DFT results

F diffusion along the Σ7 (321)[-111] symmetric tilt grain boundary in bcc W by DFT-PBEsol (remark: the same calculation in r2SCAN missed its lab check) => interstitial F migration energy along [-111] 0.41 eV, interstitial F migration energy along [1-45] 3.23 eV
bilayer of α-In2Se3-type Al2Te3 (fourfold side up) on α-In2Se3-type Al2Te3 (fourfold side down) with its upper layer shifted 5/6 of the cell's long diagonal from AbBcA AbCcA stacking, sites lettered from the bottom, anions in capitals, AbBcA BcAaB is at 1/3 by r²SCAN+rVV10 (remark: not checked against measurements) => ΔE vs. AbBcA BcAaB stacking 57.32 meV per unit cell, distance from the top atomic plane of the lower layer to the bottom atomic plane of the upper layer 3.949 angstrom
4H-SiC (space group P63mc), B on C's site next to B on Si's site, 4H polytype, charge 0, on the C site with 4 Si at 1.89 Å and the Si site with 4 C at 1.89 to 1.90 Å, atom: B with 3 Si at 1.92 Å, part of the defect by PBEsol ΔSCF on r²SCAN geometries (remark: such values missed their lab check, which had only other elements; less sure, as charge may have moved towards the hole) => B 1s core-level shift with respect to B_Si in the -1 charge state -1.54 eV
second transition state in the aqueous cleavage of the Mo-O bond of MoO2(OH)-OMoO2OH (a cluster model of MoO3) by acetic acid, 3 further explicit waters, etchant at 1 mol/L, a path on which the metal first binds the new group; at this point: Mo-O forms by B3LYP-D4/C-PCM => absolute value of the imaginary frequency 67 1/cm, interatomic distance r(Mo-O) for the developing bond 2.788 angstrom, ∠(incoming group···central atom–leaving group) 84 deg
amorphous oxide of Ga and Zn in the atomic ratio 2:1, H atom (of a hydroxyl; nearest O at 1.015 and 1.61 Å; its O has Ga at 1.88 Å (which has 4 O), Ga at 1.88 Å (4 O)) at interstitial H (charge +1; as a hydroxyl; nearest metals Ga at 2.4 Å, Ga at 2.6 Å, Zn at 2.6 Å, Ga at 2.6 Å and Zn at 3.2 Å) by LAK on r²SCAN geometries (remark: such values missed their lab check, which had only other elements; a learned potential made the glass) => quadrupolar coupling C_Q(²H) 0.159 MHz, ηQ 0.12
Si(100)-(2×1)-H phase with all dimers doubly occupied as H–Si–Si–H, band of the C-C stretch of CH3 bonded to C (mixed with the rock of CH3 bonded to C; skeletal bend at C bonded to three C and N; the highest in wavenumber of 3 such; 4 modes per cell) at the reacting site after the step Si-H* + Mo(NtBu)2(NMe2)2 → Si-Mo(NtBu)2(NMe2)* + HNMe2, 1.2 nm² per periodic cell by DFT-PBEsol (remark: the product may have lower forms) => harmonic band position averaged over modes with intensities as weights 1195 1/cm
the reaction Ru(CH3)F4* → RuF4* + CH3* on Al/Ru-terminated RuAl(110) by RPBE//rev-vdW-DF2 (remark: the barrier may be far too high, as the top wasn't joined to the reactant; no saddle, as the path falls straight to the products) => energy barrier of the proposed pathway from the adsorbed reactant 0.44 eV
α-cristobalite SiO2(101) with a single-silanol density of 4.9 nm⁻², band of the bend of OH bonded to Hf and Si (mixed with the Si-O stretch of OH bonded to Si; bend of OH bonded to Si; the higher in wavenumber of 2 such; 2 modes per cell) at the reacting site before the step Hf-O-H* + ZnEt2 → Hf-O-ZnEt* + C2H6 (earlier: HfCl4 binds at O-H and loses Cl as HCl, then H2O replaces the grafted group's Cl with OH, releasing HCl (three times)), 1.6 nm² per periodic cell by r²SCAN+rVV10 (remark: such values missed their lab check in r2SCAN+rVV10) => lowest harmonic frequency in the band 996 1/cm, maximum harmonic wavenumber among the band's modes 1015 1/cm, ν̃_harm (E ⊥ surface) 996 1/cm, harmonic wavenumber for an electric field parallel to the surface 1005 1/cm